Computed values

Within harmonic transition-state theory on rev-vdW-DF2, the TiI4* + AlI3* ⟶ AlI4* + TiI3* step at the Al-terminated γ-TiAl (110) slab (remark: this method missed its lab check on barriers; close to its periodic image, so may depend on the cell's size; only an estimate, as no saddle converged; a reactant or product has no intact minimum) is found to have a log10 of the backward rate constant in s⁻¹ (300 °C, per site at unit coverages) of 5.1.

Within harmonic transition-state theory on RPBE//rev-vdW-DF2, the reaction SiCl2I2* → SiClI2* + Cl* on Si-terminated hexagonal MoSi2(10-11) (remark: the surface itself rearranges; an earlier saddle may be higher) is found to have a log10 of the backward rate constant in s⁻¹ (300 °C, per site at unit coverages) of 2.0.

the dissociation of adsorbed Mo(NH<sub>3</sub>)F<sub>4</sub> into adsorbed Mo(NH<sub>3</sub>)F<sub>3</sub> and F on Mo/N-terminated β-Mo<sub>2</sub>N(001) was studied in harmonic transition-state theory on r2SCAN+rVV10//rev-vdW-DF2 (remark: the same calculation in rev-vdW-DF2 missed its lab check on barriers), where its log10 of the backward rate constant in s⁻¹ (300 °C, per site at unit coverages) equals 4.6.

the reaction of adsorbed MoF<sub>5</sub> with adsorbed B to give adsorbed MoF<sub>4</sub> and adsorbed BF on Mo(110) pre-covered with 23.2 B atoms per nm² (slab cell with a surface area of 1.12 nm²) was studied in harmonic transition-state theory on RPBE//rev-vdW-DF2 (remark: an adsorbed state may be short-lived; a ligand has nearly left the adsorbed molecule; the barrier may be too high, as the path starts above the reactants' lowest state; only an estimate, as no saddle converged), where its log10 of the backward rate constant in s⁻¹ (300 °C, per site at unit coverages) equals -12.6.